Simulation summary

## TaTi(1 0 0) surface in No. 65, 9.7 Å thick film
optB86b-vdW results
electronic density of states near the Fermi level (within about 0.2 eV): 1.556 states/eV per atom

## MnP(1 0 0) surface in No. 62, 7.8 Å thick film
LDA results
remark: doubtful
electronic density of states near the Fermi level (within about 0.2 eV): 1.030 states/eV per atom